Simulation summary

r2SCAN run on Cu2Zn2O3 (C2) finished: volume = 12 Å³/atom
r2SCAN+rVV10 run on Fe2SBr2 (C2/m) finished: volume = 22 Å³/atom